Simulation summary

| crystal | symmetry | functional | remark | result |
|---|---|---|---|---|
| Sr2Ni5Si4 | C2/m | r²SCAN | metallic, and in good metals electrons carry most of the heat | Pugh's ratio B/G 1.83; longitudinal wave velocity 4.95 km s⁻¹; transverse elastic wave velocity v<sub>t</sub> 2.79 km s⁻¹; mean sound velocity v<sub>m</sub> 3.10 km s⁻¹; T<sub>D</sub> 360 K; minimum phonon thermal conductivity 0.89 W/m·K |
| ScPd<sub>2</sub>Cu | Fm-3m, cubic | r²SCAN | - | Pd–Cu nearest-neighbor distance 2.71 angstrom; Sc–Pd nearest-neighbor distance 2.71 angstrom |
| Ca<sub>2</sub>CeHfAs<sub>4</sub> | P2/m, monoclinic | r²SCAN | - | volume 24.7 Å3/atom |
| EuMn<sub>2</sub>O<sub>3</sub> | P-3m1, trigonal | r2SCAN+U | - | reflection dip wavelength λ<sub>dip</sub> 620 nm; minimum reflectance of the dip 12 % |
| Li7Nb12O24 | P-1 | r²SCAN | - | second-order elastic constant C<sub>11</sub> 429 GPa; second-order elastic constant C<sub>12</sub> 140 GPa; second-order elastic constant C<sub>13</sub> 22.7 GPa; second-order elastic constant C<sub>22</sub> 421 GPa; second-order elastic constant C<sub>23</sub> 19.7 GPa; second-order elastic constant C<sub>33</sub> 131 GPa |
| HfMo<sub>4</sub> | C2/m, monoclinic | r²SCAN | - | abs. cross section per particle volume (small sphere in water, 400–700 nm) 10 μm²/μm³; abs. cross section per particle volume (small sphere in water, 700–1350 nm) 3.5 μm²/μm³ |
| CsOsF<sub>6</sub> (cesium hexafluoroosmate(V)) | R-3, rhombohedral | r²SCAN | - | volume 17.8 Å3/atom |
| Ca<sub>3</sub>CrTa<sub>3</sub>N<sub>8</sub> | R-3m, rhombohedral | r²SCAN | - | in-plane (ab) hole effective mass 0.80 m₀; m<sub>h</sub>* along c 2.6 m₀ |
| Ba<sub>2</sub>TiSeS<sub>3</sub> | Immm, orthorhombic | r2SCAN+rVV10 | - | real part of the dielectric constant at a wavelength of 633 nm 12; imaginary part of the dielectric constant at a wavelength of 633 nm 13 |
| LaYNpO<sub>6</sub> | P-31c, trigonal | r2SCAN+U | - | fully spin-polarised energy range at the top of the valence band 0.17 eV; opposite-spin conduction band edge above the CBM 0.11 eV |
| CaCrNpO<sub>6</sub> | C2/c, monoclinic | r²SCAN | - | effective hole mass along a direction 24° from the a axis 2.9 m₀; b-axis hole effective mass 3.1 m₀; hole eff. mass (3° from [101]) 4.8 m₀ |
| SrAu<sub>4</sub>Sb | F-43m, cubic | r²SCAN | - | per-atom electron population of the occupied Au(5d) states 9.8; E<sub>F</sub>-referenced center of mass of the occupied Au 5d partial DOS -4.37 eV; per-atom electron population of the occupied Sb(5s) states 1.9; E<sub>F</sub>-referenced center of mass of the occupied Sb 5s partial DOS -8.99 eV; per-atom electron population of the occupied Sb(5p) states 3.9; E<sub>F</sub>-referenced center of mass of the occupied Sb 5p partial DOS -2.56 eV |